Formula; Space group; Case; Functional; Remark; Electronic density of states near the Fermi level (within about 0.4 eV) [states/eV per atom]
Zr2TaSnSe8; -; neutral tin on the selenium site (site 7 of 8) in a sheet, simulation box of 36 atoms; r2SCAN+SOC; -; 0.169
Sc2OS2; P4/nmm; -; rev-vdW-DF2; -; 0.208
ScNi6Ge4; P-6m2; germanium-site indium (9-fold site), 1 out of 12; DFT (PBEsol); doubtful: the average over energy may be far from the value at the Fermi level itself, and can even change the other way; 0.511
Zr3AlC2 MAX phase; P63/mmc; -; AM05; -; 0.311
ordered LaCuGe0.5Sn0.5; P-6m2; -; DFT (PBEsol); -; 0.500
Hf2Cr3Mn; R-3m; -; r2SCAN meta-GGA; -; 0.708
LaPt4CuGa2; R-3m; Zn substituting for Ga, 12.5% Zn; r2SCAN meta-GGA; -; 0.399
MgHfZrIn; Pmmm; -; MS0; -; 0.779